Computed values

Calculations on a neutral Be interstitial in RbBe4As3 (P4/mmm) (64-atom cell, from the pure elements) with DFT (LDA) (remark: doubtful: it includes the strain energy of another functional's geometry) yield a defect formation energy of 2.84 eV.
With DFT-PBEsol, we obtain for BaRuRhP₂ (I4̄m2) a lowest optical phonon at the zone centre (negative if imaginary) of 79.86 cm⁻¹.
With DFT-PBEsol, we obtain for Au8Ge (I4/mmm) (remark: doubtful) a density of states within about 0.2 eV of the Fermi level of 0.323 states/eV per atom.
Calculations on the (110) surface of TiNi2Ga (P4/mmm) (4.3 Å film) with DFT-HSE06 yield a computed band gap of 0.00 eV.
Calculations on Sn3Pt2S8Se2 (P3m1) with DFT (LDA) yield a computed widest gap near the Fermi level of 0.255 eV and a computed gap between filled and empty levels of 0.255 eV.
Calculations on ordered RbCl₀.₈I₀.₂ (C2/m) with DFT-HSE06 yield a computed band gap of 4.96 eV.
Calculations on a substitutional sulfur impurity at the chlorine site (S_{Cl}) (site 2 of 4) in ordered Ga₀.₅Al₀.₅Cl₂ (P2₁/c) (substituted fraction x = 1/16) with rVV10 yield a computed widest gap near the Fermi level of 3.045 eV and a computed gap between filled and empty levels of 0.324 eV.
With LAK, we obtain for the neutral magnesium vacancy (V_{Mg}) in Mg₂Si (Fm3̄m) (48-atom simulation cell, Si-rich chemical potentials) (remark: doubtful) a defect formation energy of 1.84 eV.
With DFT-r2SCAN, we obtain for a substitutional carbon impurity at the tin site (C_{Sn}) (site 2 of 3) in ordered Sn₀.₁₈₇₅Ge₀.₇₅Si₀.₀₆₂₅ (P3m1) (substituted fraction x = 1/9) a lattice constant a of 4.068 Å, a lattice constant c of 26.75 Å, a mean distance from the doped site to its 4 nearest neighbours of 2.085 Å and a change in volume per atom of -3.526 %.
Calculations on Ag substituting for Pb (7-fold site) in Pb3Zr2TiO9 (Cm) (1 in 9) with DFT-r2SCAN yield a lattice constant a of 5.808 Å, a lattice constant b of 17.20 Å, a lattice constant c of 4.193 Å, a mean distance from the doped site to its 7 nearest neighbours of 2.579 Å and a change in volume per atom of -0.525 %.
Calculations on a substitutional titanium impurity at the lanthanum site (Ti_{La}) in A-La₂O₃ (substituted fraction x = 1/18) with SevenNet-0+D3(BJ) (machine-learned potential) yield a substitution energy of 1.39 eV.
With DFT-r2SCAN, we obtain for IrSn₃Pb (Aem2) a volume of 24.2 Å³/atom.